First-principles data

crystal; space group; system; theory; remark; result
Ag3Al5; P1; neutral aluminum vacancy defect (site 3 of 5), 32 atoms/cell; LDA; doubtful; density of states within about 0.4 eV of the Fermi level 0.345 states/eV per atom
Pd8BiP3; Cm; -; PET-MAD-S 1.6 (machine-learned potential); -; volume 16.1 Å³ per atom